First-principles data

At the PET-OMat-S (machine-learned potential) level, Ag1 Ga1 Hg2 S4 in #121 (remark: without LO-TO splitting) shows a top zone-centre optical mode of 308 cm^-1.